First-principles data

compound	symmetry	theory	DOS near E_F (about ±0.2 eV) [states/eV per atom]
MoW2Ta2	I4mm, No. 107	r2SCAN+SOC	0.480
Ni5V	F-43m, No. 216	LDA	0.789